- α-cristobalite SiO2(101) with a single-silanol density of 4.9 nm⁻², reaction O-H* + InCl3 → O-InCl2* + HCl (first ligand exchange), periodic cell with a 1.63 nm² cross section: HSE06-D3(BJ)//r²SCAN+rVV10 with a ωB97M-V cluster correction (remark: r2SCAN+rVV10 missed its lab check on barriers) forward barrier from the adsorbed state 0.80 eV, ΔE‡ relative to separated reactants -0.61 eV, activation barrier for the reverse reaction, starting from the adsorbed products 0.12 eV, overall ΔE‡ including the desorption step (greatest rise from any state to any that follows it) 1.06 eV
- 2×1 reconstruction of Si(100) with one NH2 and one H coadsorbed on each dimer and NH2 at the same end of every dimer in a row, reaction Si-H* + SiMe3(NMe2) → Si-NMe2* + SiHMe3 (SiMe3(NMe2) = (dimethylamino)trimethylsilane), lateral cell area: 1.18 nm²: optB88-vdW//r²SCAN+rVV10 (remark: r2SCAN+rVV10 missed its lab check on barriers; a higher saddle may lie on the way; an unconfirmed saddle) activation energy Ea referenced to the adsorbed state 1.53 eV, apparent barrier (transition state vs. separated reactants) 0.85 eV
- amorphous Si3N4 surface with 4.3 F atoms and 4.3 NH groups per nm², reaction F* + aniline → NHPh* + HF, lateral cell area: 1.16 nm²: rev-vdW-DF2//r²SCAN+rVV10 (remark: r2SCAN+rVV10 missed its lab check on barriers; its edge-sharing tetrahedra may be unusually reactive; one patch of a glass that a learned potential made; the slab has a lower form) activation energy Ea referenced to the adsorbed state 1.48 eV, apparent barrier (transition state vs. separated reactants) 0.64 eV
- Cl-covered Ge(001)-2×1, reaction Si (second layer) + Ge (top layer) → Si (top layer) + Ge (second layer) (direct exchange between the top two layers; the two bonded atoms swap places directly, with no adatom or vacancy to help), 2.56 nm² cell: r²SCAN+rVV10 (remark: not checked against measurements) activation energy 2.53 eV, backward reaction barrier 2.91 eV
- hydroxylated wurtzite ZnO(0001) (5.6 bridging OH nm⁻²), reaction O-H* + SnMe(NMe2)3 → O-SnMe(NMe2)2* + HNMe2 (first ligand exchange), 1.08 nm² slab cell: RPBE//r²SCAN+rVV10 (remark: r2SCAN+rVV10 missed its lab check on barriers; the polar slab has an unscreened field) Ea (relative to the adsorbed state) 0.42 eV, apparent activation energy (TS relative to the separated reactants) 0.83 eV, Ea,rev (from adsorbed products) 0.59 eV, Ea,overall incl. desorption (largest energy increase from any state to a later one) 0.83 eV
- a-Al2O3 with an OH site density of 7.2 sites/nm², reaction Mo(C6H6)2 → Mo(C6H6)* + C6H6 at a full inhibitor layer of bis(dimethylamino)dimethylsilane (bound by SiMe2(NMe2)2 + H* → SiC4H12N* + C2H7N; 1.8 per nm²), lateral cell area: 1.11 nm²: optB88-vdW//r²SCAN+rVV10 (remark: not checked against measurements; from a constrained structure, not a true saddle; one patch of a glass that a learned potential made; the slab has a lower form) activation energy Ea referenced to the adsorbed state 1.61 eV